Calculated properties

silver monoiodide (AgI) (Fm3̄m) by LDA (remark: doubtful: the gap is so narrow that the bands may be crossed or inverted) => theoretical smallest direct gap 2.546 eV; vs measured: AgI (wurtzite, P63mc): band gap = 2.8 eV (300 K)
wurtzite ZnS (P63mc) by HSE06@PBE => theoretical band gap 3.47 eV; vs measured: band gap = 3.91 eV (2H, 2 K, gap at Gamma)
Hf₃ZrSe₈ (Pmm2) by SevenNet-0 (machine-learned potential) => bulk modulus 96 GPa
InGaO₃ (Cm), +1.2% biaxial strain in the (001) plane by GGA-PBE => electron effective mass 0.19 electron masses
lead zirconate titanate 50/50 (Pb₂ZrTiO₆) (P4mm) by GGA-PBEsol => density 8.056 g/cm³, mean distance to the nearest neighbour 2.061 Å, lattice constant a 3.989 Å, lattice constant c 8.415 Å, mean distance from the Pb site to its first shell of neighbours 2.782 Å
Al2PAs (R3m) by GFN1-xTB (tight binding) => bulk modulus 69 GPa
HfZr₃O₈ (Pmmm), at 6 GPa by r²SCAN => electron effective mass 0.87 electron masses
MnMoCS (P6̄m2) by PW91 => magnetic moment 0.55 μB per atom